First-principles data

Within DFT (r2SCAN), hexagonal SnPtMg₂(0001) in P6₃/mmc, No. 194 (d_slab = 8.4 Å) is found to have a mean distance to the nearest neighbour of 2.717 Å, a distance between the film's outermost nuclei of 6.997 Å and a shortest distance between two atoms of 2.670 Å. Within r²SCAN+D3(BJ), a 2D form of monoclinic ordered Sn₀.₅Ge₀.₅Bi₂Te₄ in Cm, No. 8 (1 monolayer) is found to have a mean distance to the nearest neighbour of 3.016 Å, a height between the outermost atoms of 11.45 Å, a lattice constant a of 4.334 Å and a lattice constant b of 7.512 Å. monoclinic Bi₃AsSe₂(010) in C2/c, No. 15 (d_slab = 20.7 Å) was studied in DFT (r2SCAN), where its mean distance to the nearest neighbour equals 2.875 Å, its distance between the film's outermost nuclei equals 19.13 Å and its shortest distance between two atoms equals 2.749 Å. Within hybrid DFT (HSE06), orthorhombic cesium calcium tribromide(100) in Cmcm, No. 63 (d_slab = 8.6 Å) is found to have a mean distance to the nearest neighbour of 2.933 Å, a distance between the film's outermost nuclei of 7.462 Å and a shortest distance between two atoms of 2.711 Å. Within hybrid DFT (HSE06), rhombohedral ordered Mg₀.₅Hg₀.₅S(112̄0) in R3̄m, No. 166 (d_slab = 5.9 Å) is found to have a mean distance to the nearest neighbour of 2.360 Å, a distance between the film's outermost nuclei of 4.105 Å and a shortest distance between two atoms of 2.288 Å. orthorhombic YAsTe(001) in Pnma, No. 62 (d_slab = 6.0 Å) was studied in DFT (PBEsol), where its mean distance to the nearest neighbour equals 2.951 Å, its distance between the film's outermost nuclei equals 4.237 Å and its shortest distance between two atoms equals 2.784 Å. Within DFT (r2SCAN), tetragonal InY₅Te₄(001) in I4/m, No. 87 (d_slab = 9.1 Å) is found to have a mean distance to the nearest neighbour of 3.005 Å, a distance between the film's outermost nuclei of 6.506 Å and a shortest distance between two atoms of 2.882 Å. monoclinic Ge₂SbTe₄(110) in C2/m, No. 12 (d_slab = 11.6 Å) was studied in DFT (r2SCAN), where its mean distance to the nearest neighbour equals 2.758 Å, its distance between the film's outermost nuclei equals 11.16 Å and its shortest distance between two atoms equals 2.634 Å. Within DFT (PBEsol), a slab model of the (101̄0) surface of Cu₅Au (thickness ≈ 12 Å, indexed as {11-20} in the underlying hexagonal cell, Ni substituted for the outermost Cu) is found to have a mean distance to the nearest neighbour of 2.433 Å, a height between the outermost atoms of 10.02 Å and a distance from a replaced site to the nearest atom of the rest of the film of 2.319 Å. tetragonal Sn₃Y₅(101) in I4/mcm, No. 140 (d_slab = 13.5 Å) was studied in DFT (r2SCAN), where its mean distance to the nearest neighbour equals 3.111 Å, its distance between the film's outermost nuclei equals 12.32 Å and its shortest distance between two atoms equals 3.004 Å. Within r²SCAN+D3(BJ), a 2D form of monoclinic ordered MoSe₁.₅Te₀.₅ in Pm, No. 6 (2-layer stack) is found to have a mean distance to the nearest neighbour of 2.565 Å, a height between the outermost atoms of 10.37 Å and a mean spacing of the layers of 6.672 Å. Within DFT (r2SCAN), the (100) surface of Sr2Sb2Te in I4/mmm (6.4 Å film) is found to have a mean distance to the nearest neighbour of 3.167 Å, a distance between the film's outermost nuclei of 4.583 Å and a shortest distance between two atoms of 2.819 Å. orthorhombic ordered Mg₀.₅Hg₀.₅Se(100) in Pna2₁, No. 33 (d_slab = 11.1 Å) was studied in hybrid DFT (HSE06), where its mean distance to the nearest neighbour equals 2.548 Å, its distance between the film's outermost nuclei equals 9.216 Å and its shortest distance between two atoms equals 2.472 Å. Within DFT (r2SCAN), hexagonal AlNiHf(101̄0) in P6̄2m, No. 189 (d_slab = 5.9 Å) is found to have a mean distance to the nearest neighbour of 2.509 Å, a distance between the film's outermost nuclei of 4.561 Å and a shortest distance between two atoms of 2.387 Å. orthorhombic Pt₅Cr(010) in Cmmm, No. 65 (d_slab = 11.7 Å) was studied in DFT (r2SCAN), where its mean distance to the nearest neighbour equals 2.696 Å, its distance between the film's outermost nuclei equals 9.621 Å and its shortest distance between two atoms equals 2.660 Å. Within DFT (r2SCAN), trigonal Al₂Ru₃Ti(112̄0) in P3̄m1, No. 164 (d_slab = 8.5 Å) is found to have a mean distance to the nearest neighbour of 2.568 Å, a distance between the film's outermost nuclei of 6.380 Å and a shortest distance between two atoms of 2.534 Å.